r2SCAN+rVV10 gives a surface Hf atom (bonded to 7 O; 1.5 Å below the adsorbate-free surface's top heavy atom) beside intact adsorbed O3 on hydroxylated (-111) face of monoclinic-phase HfO2 bearing 2.3 terminal and 2.3 bridging OH groups per square nanometer (coverage 0.76 per nm²) a length of the shortest hafnium–oxygen bond of 2.11 Å and a max. Hf-O bond distance of 2.29 Å.